Calculated properties

compound & symmetry & system & theory & remark & result \\
\hline
amorphous oxide with a metal composition of In:Ga:Zn = 2:1:3 & - & O atom (of a hydroxyl; neighbours Zn at 1.94 Å (which has 4 O), Zn at 2.08 Å (4 O), Zn at 2.26 Å (5 O); H at 0.996 Å; 1.0 Å from the defect) at interstitial H (charge -1; as a hydroxyl; nearest metals Zn at 2.3 Å, Zn at 2.3 Å, Zn at 2.5 Å, Zn at 2.6 Å and Zn at 2.8 Å) & HSE06 ΔSCF on r²SCAN geometries & a learned potential made the glass; metals trap two of the electrons, and in HSE06 such forms are almost never as stable as charge +1; includes a lasting rearrangement of the glass; without the cell's charged background, about 0.2 eV higher per unit of positive charge & core-level O 1s binding-energy shift (relative to its element's mean in the defect-free film) 0.73 eV \\
amorphous In-Zn-O with In:Zn = 1:5 & - & O atom (neighbours Zn at 1.97 Å (which has 4 O), Zn at 2.01 Å (4 O), Zn at 2.02 Å (3 O), Zn at 2.06 Å (5 O); 2.65 Å from the defect) at an O vacancy holding one H (charge -1; as H on metal; the missing O was bonded to 1 In and 3 Zn; nearest metals Zn at 1.8 Å, Zn at 2.0 Å, Zn at 2.2 Å, In at 2.7 Å and Zn at 3.0 Å) & r²SCAN ΔSCF & not checked against measurements; a learned potential made the glass; it may ionize in a larger cell; metals trap two of the electrons, and in HSE06 such forms are almost never as stable as charge +1; includes a lasting rearrangement of the glass; without the cell's charged background, about 0.2 eV higher per unit of positive charge & core-level O 1s binding-energy shift (relative to its element's mean in the defect-free film) 0.08 eV \\
film of SiO$_{2}$ on (110) Si$_{0.75}$Ge$_{0.25}$ fully strained to Si & - & O atom (bonded to 2 Si at 1.59 to 1.72 Å with an angle of 133°; 2.3 Å from the defect's centre; 1.2 Å into the amorphous SiO2 from the interface) at interstitial H (charge -1; 0.1 Å into the Si0.75Ge0.25 from the interface) in a stack & PBEsol ΔSCF on HSE06 geometries & atoms' shifts narrowly missed their lab check; one small model of the interface & core-level O 1s binding-energy shift (relative to the mean line inside the amorphous SiO2 without the defect) -2.16 eV; initial-state part of the O 1s shift (relative to the mean line inside the amorphous SiO2 without the defect) -1.07 eV; final-state (screening) part of the O 1s shift (relative to the mean line inside the amorphous SiO2 without the defect) -1.09 eV \\
amorphous oxide with a metal composition of In:Ga:Zn = 1:1:2 & - & O atom (of a hydroxyl; neighbours Ga at 2.07 Å (which has 5 O), In at 2.12 Å (4 O); H at 0.979 Å; 0.98 Å from the defect) at interstitial H (charge +1; as a hydroxyl; nearest metals Ga at 2.5 Å, In at 2.6 Å, In at 2.7 Å, Ga at 2.9 Å and Zn at 3.0 Å) & LAK ΔSCF on r²SCAN geometries & a learned potential made the glass; without the cell's charged background, about 0.2 eV higher per unit of positive charge & core-level O 1s binding-energy shift (relative to its element's mean in the defect-free film) 1.65 eV \\
SiO$_{2}$/GaN structure with polar interfaces & - & O atom (bonded to 2 Si at 1.62 to 1.64 Å with an angle of 128°; 4.0 Å from the defect's centre; 1.4 Å into the amorphous SiO2 from the interface at the N face (000-1) of GaN) at an O vacancy (charge +2; 1.3 Å into the amorphous SiO2 from the interface at the N face (000-1) of GaN) in a stack & HSE06 ΔSCF & atoms' shifts narrowly missed their lab check; one small model of the interface; includes a wider rearrangement of the stack & core-level O 1s binding-energy shift (relative to the same atom without the defect) 1.31 eV \\
beta-Ga2O3 & C2/m & Be on Ga's site next to interstitial Li, charge 0, on the Ga site with 4 O at 1.84 to 1.87 Å, atom: O with 1 Be at 1.59 Å, 1 Li at 1.79 Å and 2 Ga at 1.97 Å, 1.6 Å from the defect & PBEsol ΔSCF on r²SCAN geometries & such values missed their lab check & core-level O 1s binding-energy shift (relative to the same site in the perfect crystal) 0.16 eV; core-level O 1s binding-energy shift (relative to the mean over O's sites in the perfect crystal) -0.06 eV \\
a-HfO$_{2}$ between two W(110) contacts (6.2 extra O/nm²) & - & O atom (bonded to 2 Hf at 2.10 to 2.25 Å and 2 W at 2.14 to 2.28 Å; 2.9 Å from the defect's centre; 1.7 Å into the amorphous HfO2 from the electrode's outer plane) at interstitial H (1.2 Å outside the electrode's outer plane) in a stack & r²SCAN ΔSCF & atoms' shifts narrowly missed their lab check; one small model of the interface; the stack has a lower, rebuilt form; the shift's zero is unsure by a few tenths of an eV & core-level O 1s binding-energy shift (relative to the mean line 3 to 5.5 Å from the metal in the amorphous HfO2 without the defect) -0.22 eV \\
amorphous In-Ga oxide (In:Ga = 3:1) & - & O atom (neighbours In at 2.06 Å (which has 5 O), In at 2.14 Å (5 O), In at 2.36 Å (6 O), In at 2.42 Å (6 O); 3.62 Å from the defect) at an O vacancy (charge +2; the missing O was bonded to 4 In; nearest metals In at 2.1 Å, In at 2.2 Å, In at 2.4 Å, In at 2.6 Å and In at 3.5 Å) & LAK ΔSCF on r²SCAN geometries & not checked against measurements; a learned potential made the glass; the structure isn't a minimum in HSE06; without the cell's charged background, about 0.2 eV higher per unit of positive charge & core-level O 1s binding-energy shift (relative to its element's mean in the defect-free film) 0.23 eV \\
bare Si0.5Ge0.5(100), with buckled dimers (p(2×2)) & - & O atom (in OH; bonded to H, and to Si of the surface) of reacted H2O2 (split into OH (on Ge and Si) and OH (on Si)), coverage 0.82 per nm² & r²SCAN ΔSCF on r²SCAN+rVV10 geometries & not checked against measurements; one random arrangement of the alloy; other products may be lower & core-level O 1s binding-energy shift (relative to O bonded to H and O in gaseous H2O2) -3.73 eV; initial-state part of the O 1s shift (relative to O bonded to H and O in gaseous H2O2) -0.77 eV; final-state (screening) part of the O 1s shift (relative to O bonded to H and O in gaseous H2O2) -2.96 eV \\
SiO$_{2}$ on the (001) surface of relaxed Si$_{0.25}$Ge$_{0.75}$ & - & O atom (bonded to 2 Si at 1.62 to 1.68 Å with an angle of 161°; 3.4 Å from the defect's centre; 1.8 Å into the amorphous SiO2 from the interface) at a Ge dangling bond (backed by two Ge and one Si) (charge -1; 0.1 Å into the Si0.25Ge0.75 from the interface) in a stack & PBEsol ΔSCF on HSE06 geometries & atoms' shifts narrowly missed their lab check; one small model of the interface; the alloy is an ordered stand-in & core-level O 1s binding-energy shift (relative to the same atom without the defect) -0.65 eV; initial-state part of the O 1s shift (relative to the same atom without the defect) -0.60 eV; final-state (screening) part of the O 1s shift (relative to the same atom without the defect) -0.05 eV \\
amorphous In-Ga oxide (In:Ga = 1:5) & - & O atom (neighbours Ga at 1.87 Å (which has 4 O), Ga at 1.93 Å (4 O), Ga at 1.95 Å (5 O); 2.26 Å from the defect) at an O vacancy (charge 0; the missing O was bonded to 1 In and 2 Ga; nearest metals Ga at 1.6 Å, Ga at 2.1 Å, In at 2.2 Å, Ga at 3.0 Å and Ga at 3.3 Å) & HSE06 ΔSCF on r²SCAN geometries & not checked against measurements; a learned potential made the glass & core-level O 1s binding-energy shift (relative to its element's mean in the defect-free film) 0.40 eV \\
a-Al$_{2}$O$_{3}$/a-InGaZnO$_{4}$ stack & - & O atom (bonded to 4 Al at 1.75 to 2.23 Å; 2.5 Å from the defect's centre; 3.3 Å into the amorphous Al2O3 from the interface) at interstitial O (charge -2; 1.8 Å into the amorphous Al2O3 from the interface) in a stack & r²SCAN ΔSCF on HSE06 geometries & atoms' shifts narrowly missed their lab check; one small model of the interface; includes a wider rearrangement of the stack; atoms move off their sites & core-level O 1s binding-energy shift (relative to the same atom without the defect) -0.36 eV \\
a-Al$_{2}$O$_{3}$/a-InGaZn$_{4}$O$_{7}$ stack & - & O atom (bonded to 3 Al at 1.79 to 1.87 Å; 2.1 Å from the defect's centre; 2.0 Å into the amorphous Al2O3 from the interface) at an O vacancy with added 2 H (charge +2; 1.2 Å into the amorphous Al2O3 from the interface) in a stack & PBEsol ΔSCF on HSE06 geometries & atoms' shifts narrowly missed their lab check; one small model of the interface; includes a wider rearrangement of the stack & core-level O 1s binding-energy shift (relative to the mean line inside the amorphous Al2O3 without the defect) 0.31 eV; initial-state part of the O 1s shift (relative to the mean line inside the amorphous Al2O3 without the defect) 0.38 eV; final-state (screening) part of the O 1s shift (relative to the mean line inside the amorphous Al2O3 without the defect) -0.07 eV \\
amorphous oxide with a metal composition of In:Ga:Zn = 2:1:1 & - & O atom (neighbours Ga at 1.84 Å (which has 4 O), Ga at 1.90 Å (4 O), In at 2.14 Å (5 O); 2.1 Å from the defect) at an O vacancy (charge +2; the missing O was bonded to 1 In, 2 Ga and 1 Zn; nearest metals In at 1.9 Å, Ga at 2.2 Å, Zn at 2.2 Å, Ga at 2.3 Å and Zn at 2.9 Å) & LAK ΔSCF on r²SCAN geometries & not checked against measurements; a learned potential made the glass; without the cell's charged background, about 0.2 eV higher per unit of positive charge & core-level O 1s binding-energy shift (relative to its element's mean in the defect-free film) 0.69 eV \\
amorphous In-Ga-Zn oxide (In:Ga:Zn = 1:2:1) & - & O atom (neighbours Ga at 1.85 Å (which has 4 O), Ga at 1.94 Å (5 O), In at 2.20 Å (6 O)), defect-free, quenched sample 6 & HSE06 ΔSCF on r²SCAN geometries & not checked against measurements; a learned potential made the glass & core-level O 1s binding-energy shift (relative to its element's mean in the defect-free film) -0.26 eV \\
pristine copper (111) substrate & - & O atom (bonded to C; O-C 1.16 Å; one of 3 alike) of intact adsorbed Ni(CO)4, surface coverage 1.14 nm⁻² & RPBE ΔSCF on r²SCAN+rVV10 geometries & not checked against measurements & core-level O 1s binding-energy shift (relative to O bonded to C in gaseous Ni(CO)4, after adding the adsorbate-free surface's work function) -3.66 eV \\
rutile germanium dioxide & - & H$_{i}$–Ga$_{Ge}$ complex, charge 0, atom: O with 1 H at 0.99 Å, 2 Ge at 1.98 to 2.01 Å and 1 Ga at 2.06 Å, 1.0 Å from the defect & HSE06 ΔSCF on r²SCAN geometries & such values missed their lab check & core-level O 1s binding-energy shift (relative to the perfect crystal) 1.68 eV \\
SiO$_{2}$ layer on the (001) surface of silicon & - & O atom (bonded to 1 H at 1.00 Å and 1 Si at 1.59 Å with an angle of 117°; 3.3 Å from the defect's centre; 4.0 Å into the amorphous SiO2 from the interface) at a Si dangling bond (backed by three O) with added S (charge -1; 2.9 Å into the amorphous SiO2 from the interface) in a stack & HSE06 ΔSCF & atoms' shifts narrowly missed their lab check; one small model of the interface & core-level O 1s binding-energy shift (relative to the same atom without the defect) -1.69 eV \\
amorphous Ga-Zn oxide (Ga:Zn = 1:5) & - & O atom (neighbours Ga at 1.80 Å (which has 4 O), Zn at 1.89 Å (4 O), Zn at 1.90 Å (4 O)), defect-free, quenched sample 3 & r²SCAN ΔSCF & not checked against measurements; a learned potential made the glass & core-level O 1s binding-energy shift (relative to its element's mean in the defect-free film) -0.14 eV \\
gaseous tetrachlorooxotungsten (WOCl4) & - & O atom (bonded to W), molecule in isolation & all-electron r²SCAN ΔSCF on r²SCAN+rVV10 geometries & its lab check passed, but lacked some of these elements & core-level O 1s binding-energy shift (relative to O bonded to 2 H in gaseous H2O) -1.02 eV \\
a-Al$_{2}$O$_{3}$/a-SiO$_{2}$ stack & - & O atom (bonded to 2 Si at 1.61 to 1.62 Å with an angle of 124°; 5.2 Å from the defect's centre; 2.7 Å into the amorphous SiO2 from the interface) at an O vacancy (charge 0; 0.5 Å into the amorphous Al2O3 from the interface) in a stack & HSE06 ΔSCF & atoms' shifts narrowly missed their lab check; one small model of the interface; includes this model's interface dipole & core-level O 1s binding-energy shift (relative to the mean line inside the amorphous Al2O3 without the defect) 0.53 eV \\
amorphous Ga-Zn-O with Ga:Zn = 1:1 & - & O atom (neighbours Ga at 1.88 Å (which has 4 O), Ga at 1.89 Å (4 O), Zn at 1.92 Å (4 O)), undefected host, quenched structure no. 6 & HSE06 ΔSCF on r²SCAN geometries & not checked against measurements; a learned potential made the glass & core-level O 1s binding-energy shift (relative to its element's mean in the defect-free film) 0.21 eV \\
amorphous In-Zn oxide (In:Zn = 1:2) & - & O atom (neighbours Zn at 1.96 Å (which has 4 O), Zn at 2.01 Å (4 O), Zn at 2.02 Å (4 O), In at 2.13 Å (5 O)), defect-free, quenched sample 6 & r²SCAN ΔSCF & not checked against measurements; a learned potential made the glass & core-level O 1s binding-energy shift (relative to its element's mean in the defect-free film) 0.33 eV \\
amorphous HfO$_{2}$ sandwiched between Ti$_{3}$AlC(001) electrodes & - & O atom (bonded to 3 Hf at 2.03 to 2.27 Å and 1 La at 2.28 Å; bonded to the added La; 3.4 Å into the amorphous HfO2 from the electrode's outer plane) at La on Hf's site (2.7 Å into the amorphous HfO2 from the electrode's outer plane) in a stack & LAK ΔSCF on r²SCAN geometries & atoms' shifts narrowly missed their lab check; one small model of the interface; the stack's own moments are left out; the shift's zero is unsure by a few tenths of an eV & core-level O 1s binding-energy shift (relative to the mean line 3 to 5.5 Å from the metal in the amorphous HfO2 without the defect) -0.31 eV \\
gaseous acetone & - & O atom (bonded to C), molecule in isolation & all-electron r²SCAN ΔSCF on r²SCAN+rVV10 geometries & - & core-level O 1s binding-energy shift (relative to O bonded to 2 H in gaseous H2O) -2.12 eV \\
a-SiO$_{2}$ with 2.1 OSiMe3/nm² and 2.1 OH/nm² & - & O atom (in C7H6O; bonded to C, and to Si of the surface) of reacted benzaldehyde (turned into C8H9O (with CH3 from the slab, on Si)), surface coverage 0.69 nm⁻² & PBEsol ΔSCF on r²SCAN+rVV10 geometries & not checked against measurements; one small patch, and a learned potential made the glass; the surface is metastable, as it has a lower form; other products may be lower & core-level O 1s binding-energy shift (relative to O bonded to C in gaseous benzaldehyde) -0.65 eV \\
alpha-Al2O3 & R-3c & C on Al's site next to La on Al's site, charge -1, atom: O with 1 C at 1.38 Å, 2 Al at 1.95 Å and 1 La at 2.20 Å, 1.4 Å from the defect & HSE06 ΔSCF on r²SCAN geometries & such values missed their lab check & core-level O 1s binding-energy shift (relative to the perfect crystal) 0.82 eV \\
fluorinated m-HfO$_{2}$($\bar{1}$11) slab with 18.3 F atoms per nm² of surface & - & O atom (bonded to C, and to Hf of the surface) of intact adsorbed CoCp(CO)2, surface coverage 0.76 nm⁻² & PBEsol ΔSCF on r²SCAN+rVV10 geometries & not checked against measurements; the surface is metastable, as it has a lower form; a bond of the surface opens & core-level O 1s binding-energy shift (relative to O bonded to C in gaseous CoCp(CO)2) 0.52 eV \\
orthorhombic Hf$_{0.5}$Zr$_{0.5}$O$_{2}$(100) slab supported on non-crystalline SiO$_{2}$ & - & O atom (bonded to 2 Hf at 2.14 to 2.30 Å and 2 Zr at 2.21 to 2.33 Å; 4.6 Å from the defect's centre; 2.3 Å into the orthorhombic Hf0.5Zr0.5O2 from the interface) at an O vacancy (charge 0; 1.9 Å into the amorphous SiO2 from the interface) in a stack & HSE06 ΔSCF & atoms' shifts narrowly missed their lab check; one small model of the interface; the alloy is an ordered stand-in & core-level O 1s binding-energy shift (relative to the same atom without the defect) 0.00 eV \\
amorphous In-Zn-O with In:Zn = 5:1 & - & hydroxyl's O at interstitial H (charge +1) & r²SCAN ΔSCF & a learned potential made the glass; without the cell's charged background, about 0.2 eV higher per unit of positive charge; some sites include a lasting rearrangement of the glass & core-level O 1s binding-energy shift (relative to its element's mean in the defect-free film, mean over 28 sites) 1.54 eV; core-level O 1s binding-energy shift (relative to its element's mean in the defect-free film, lowest of 28 sites) 1.00 eV; core-level O 1s binding-energy shift (relative to its element's mean in the defect-free film, highest of 28 sites) 2.24 eV; core-level O 1s binding-energy shift (relative to its element's mean in the defect-free film, mean over the 6 sites where it's bonded to 2 In and 1 Zn) 1.67 eV; core-level O 1s binding-energy shift (relative to its element's mean in the defect-free film, mean over the 17 sites where it's bonded to 3 In) 1.53 eV \\
a-HfO$_{2}$/a-In$_{2}$O$_{3}$ stack & - & O atom (bonded to 3 In at 2.03 to 2.16 Å; 3.0 Å from the defect's centre; 4.2 Å into the amorphous In2O3 from the interface) at an O vacancy (charge 0; 1.3 Å into the amorphous In2O3 from the interface) in a stack & r²SCAN ΔSCF on HSE06 geometries & atoms' shifts narrowly missed their lab check; one small model of the interface & core-level O 1s binding-energy shift (relative to the mean line inside the amorphous In2O3 without the defect) -0.78 eV \\
amorphous In-Zn-O with In:Zn = 1:3 & - & O atom (neighbours Zn at 1.90 Å (which has 3 O), Zn at 1.95 Å (4 O), Zn at 2.02 Å (4 O), Zn at 2.16 Å (5 O); 2.62 Å from the defect) at an O vacancy holding one H (charge -1; as H on metal; the missing O was bonded to 2 In and 1 Zn; nearest metals Zn at 1.9 Å, In at 2.1 Å, In at 2.2 Å, Zn at 2.6 Å and Zn at 2.9 Å) & HSE06 ΔSCF on r²SCAN geometries & not checked against measurements; a learned potential made the glass; it may ionize in a larger cell; metals trap two of the electrons, and in HSE06 such forms are almost never as stable as charge +1; without the cell's charged background, about 0.2 eV higher per unit of positive charge & core-level O 1s binding-energy shift (relative to its element's mean in the defect-free film) 0.06 eV \\